DFT-r2SCAN run on ErPdHg(30-32) surface in No. 189 finished: γ_surf = 1.10 J/m²
DFT-PBEsol run on A15 Ta3Sb(111) surface finished: γ_surf = 2.30 J/m²
DFT-r2SCAN run on KGa5Te8(001) surface in No. 3 finished: γ_surf = 0.14 J/m²
DFT-PBEsol run on Ti2BS(10-14) surface in No. 166 finished: γ_surf = 1.33 J/m²
DFT-r2SCAN run on MoRe2B6(110) surface in No. 63 finished: γ_surf = 3.67 J/m²
DFT-r2SCAN run on CdAs(100) surface in No. 61 finished: γ_surf = 0.47 J/m²
DFT-r2SCAN run on Be2AlF7 in C2, (110) surface finished: γ_surf = 0.89 J/m²
DFT-r2SCAN run on hexagonal VB2(11-22) surface finished: γ_surf = 2.38 J/m²
DFT-r2SCAN run on TlAuS(011) surface in No. 51 finished: γ_surf = 0.21 J/m²
DFT-r2SCAN run on Cr9C7N2 in P-6m2, (30-31) surface, no spin finished: γ_surf = 3.57 J/m²
DFT-r2SCAN run on CaCoN in P42/mmc, (102) surface finished: γ_surf = 1.46 J/m²
DFT-r2SCAN run on Ag2ZnTiSe4(105) surface in No. 121 finished: γ_surf = 0.38 J/m²
DFT-r2SCAN run on Sc4Zr3O12(20-1) surface in No. 2 finished: γ_surf = 1.20 J/m²
DFT-r2SCAN run on Cu2AuVSe4 in P-42m, (001) surface (remark: may be polar) finished: γ_surf = 0.50 J/m²
DFT-r2SCAN run on PdPtHg2(111) surface in No. 139 finished: γ_surf = 0.97 J/m²
DFT-r2SCAN run on Cs4GaAlSb4(210) surface in No. 62 finished: γ_surf = 0.18 J/m²
r2SCAN+rVV10 run on Zn2SiO4-III(100) surface in No. 62 finished: γ_surf = 1.11 J/m²
DFT-r2SCAN run on YZnSn(10-12) surface in No. 194 finished: γ_surf = 1.26 J/m²
DFT-r2SCAN run on MgNi3O7(11-20) surface in No. 173, no spin finished: γ_surf = 2.25 J/m²
DFT-r2SCAN run on NiCu3Be4 in Im-3m, (110) surface, no spin finished: γ_surf = 2.02 J/m²
DFT-r2SCAN run on MgTaN2 in P63/mmc, (20-21) surface finished: γ_surf = 2.09 J/m²
r2SCAN+rVV10 run on NF3 in P63mc, (11-21) surface finished: γ_surf = 0.09 J/m²
r2SCAN+U run on NaFe2Rh3O8(110) surface in No. 212 (remark: may be polar) finished: γ_surf = 1.55 J/m²
DFT-r2SCAN run on Li2Zn3GeP4(221) surface in No. 111 (remark: may be polar) finished: γ_surf = 0.74 J/m²
r2SCAN+rVV10 run on (B3P4H16)(BF4) in P1, (110) surface finished: γ_surf = 0.12 J/m²
DFT-r2SCAN run on TiRhPt6BeSi(001) surface in No. 107 finished: γ_surf = 1.78 J/m²
DFT-r2SCAN run on V4MoC4(001) surface in No. 87 finished: γ_surf = 1.83 J/m²
DFT-r2SCAN run on GaGeAs(101) surface in No. 92 finished: γ_surf = 0.86 J/m²
r2SCAN+rVV10 run on NbON(010) surface in No. 29 finished: γ_surf = 1.71 J/m²
r2SCAN+D4 run on SeCl2(011) surface in No. 19 finished: γ_surf = 0.13 J/m²
DFT-r2SCAN run on Ag2NiO3(110) surface in No. 8, no spin finished: γ_surf = 0.83 J/m²
r2SCAN+rVV10 run on Ge2Si2BrCl in P-3m1, (01-13) surface (remark: may be polar) finished: γ_surf = 0.77 J/m²